MACE-MPA-0 (machine-learned potential) predicts that SmAg2Zn (R-3m) (remark: doubtful: it relaxed to a cell whose proportions differ from the given one's by over 8%) has a volume of 21.6 Å³ per atom.

r²SCAN predicts that orthorhombic Sn2Pb2S3Te (Pmm2) ([100] axis strained uniaxially by -1.2%) has a volume of 28.0 Å³ per atom.